We ran vdW-DF2 on a substitutional Si impurity at the Al site in ordered In₀.₆Al₀.₄P in C2/m (site fraction 1/6) (remark: doubtful: it includes the strain energy of another functional's geometry) and found that its ΔE_sub is 0.03 eV.
We ran DFT-PBEsol on a substitutional Ge impurity at the Sn site in Sr₂SnF₈ in C2/m (site fraction 1/4) and found that its calculated largest E_g near the Fermi energy is 4.603 eV and its calculated E_gap (HOMO-LUMO) is 4.603 eV.
When the (11-20) surface of Ti2PtCuAl2 in P-6m2 (4.3 Å film) is calculated with WC, the DOS within ~0.2 eV of E_F is 1.433 states/eV per atom.
When NaCl-type scandium monoselenide is calculated with DFT (LDA), the DOS within ~0.4 eV of E_F is 0.655 states/eV per atom.
We ran DFT-HSE06 on a SrNiGe₂(11-20) slab in R-3m (t_film = 4.0 Å) and found that its DOS within ~0.2 eV of E_F is 0.316 states/eV per atom.
We ran PET-OMat-S (machine-learned potential) on a neutral Ag vacancy in Ag₂ZnSiTe₄ in I-42m (32-site supercell, all Δμ = 0 relative to the elemental phases) and found that its formation energy is 0.21 eV.
We ran DFT-PBEsol on a substitutional Se impurity at the Sb site (site 2 of 2) in ordered Cs₁.₅Rb₀.₅AuSb in Pm (site fraction 1/8) and found that its a is 6.542 Å, its b-axis lattice constant is 6.954 Å, its cell parameter along the c axis is 7.261 Å, its mean dopant-site bond length (CN = 2) is 2.639 Å and its ΔV_atom/V_atom is -1.648 %.
When CdSn₂S₃ in I4/mmm is calculated with DFT-HSE06, the calculated bandgap is 0.00 eV.
When a substitutional S impurity at the Se site (site 1 of 3) in Be₂ZnSe₃ in Cc (site fraction 1/18) is calculated with PET-OMat-S (machine-learned potential), the ΔE_sub is -0.38 eV.
When ordered Y₃RhAl₂.₅In₀.₅Ge₂ in Amm2 is calculated with DFT-r2SCAN, the ΔH_f is -0.95 eV/atom.
When ordered CdS₀.₇₅Se₀.₂₅ in Cm is calculated with Stillinger-Weber (force field), the cell volume per atom is 25.5 Å³/atom.
We ran rev-vdW-DF2 on Ca4LaY3Te7S in C2/m (middle pair) and found that its DOS within ~0.4 eV of E_F is 0.433 states/eV per atom.